Computed values

1. Co(0001)/anatase-structured TiO2(001): r2SCAN+rVV10 equilibrium interfacial distance d_0 1.78 Å
2. AlN(10-10) covered by Re3B: r2SCAN with HSE06 band edges (remark: this method failed its lab check) electron barrier height 2.55 eV, hole barrier height 3.06 eV
3. R-3m KLuS2(10-14)/I4mm Pb2ZrTiO6(110) [perovskite (100)] interface: r2SCAN+rVV10 with HSE06 band edges valence band offset of KLuS2 with respect to Pb2ZrTiO6 1.29 eV
4. Fm-3m SrO(100)/P2_1/m PbTi3O7(100) interface: r2SCAN+rVV10 with HSE06 band edges valence band offset of SrO with respect to PbTi3O7 -0.19 eV, conduction band offset of SrO with respect to PbTi3O7 1.30 eV
5. Ba(110)/VB(111): r2SCAN+rVV10 ideal work of separation 2.09 J/m2, adhesion energy W_ad (capped at twice the metal's surface energy) 0.80 J/m2, Young's contact angle 0 °, equilibrium interfacial distance d_0 2.25 Å
6. R-3m CaCN2(01-12)/I4/mmm Ba2SnO4(001) interface: r2SCAN+rVV10 with HSE06 band edges valence band offset of CaCN2 with respect to Ba2SnO4 0.51 eV, conduction band offset of CaCN2 with respect to Ba2SnO4 0.94 eV
7. amorphous Ga0.5Zr0.5O1.5N0.17/GaN: r²SCAN (remark: a learned potential made the glass) density of the dielectric 5.092 g/cm^3, insulator ε_∞ 4.152
8. Ti(0001)/Ta2C(0001): r2SCAN+rVV10 (remark: this method failed its lab check) ideal work of separation 4.91 J/m2, adhesion energy W_ad (capped at twice the metal's surface energy) 4.81 J/m2, Young's contact angle 0 °
9. amorphous SmTaO4/GaN: r2SCAN with hybrid band edges (remark: a learned potential made the glass; 4f levels left out) valence band offset of GaN with respect to SmTaO4 0.926 eV
10. Cmc2_1 Cs2S3(010)/F-43m ZnS(110) interface: r2SCAN+rVV10 ideal work of separation 0.18 J/m2, shortest distance across the interface 3.59 Å, interfacial dipole -0.80 eV
11. crystalline Ir3Rh on amorphous Al2O3 with 4.5 O/nm² between them: r2SCAN with HSE06 band edges (remark: a learned potential made the glass; doubtful) hole barrier height 2.441 eV
12. P-3m1 BaMg2As2(0001)/P3_121 BeF2(10-10) interface: r2SCAN+rVV10 shortest distance across the interface 1.87 Å